DFT results

Within r2SCAN meta-GGA, SrIrZn [P6̄m2, No. 187] is found to have a phonon-limited resistivity at 300 K of 7.6 μΩ cm.

GaCl₂Br [C2/m, No. 12] was studied in PBEsol+D3(BJ), where its calculated band gap equals 3.50 eV.